According to r²SCAN, Mg3VRhO6 in R-3c has a net magnetic moment of 0.18 μB per atom. At the GGA-PBE level, CoAl in Pmm2 (-0.75% uniaxial strain along [001]) shows a net magnetic moment of 0.40 μB per atom.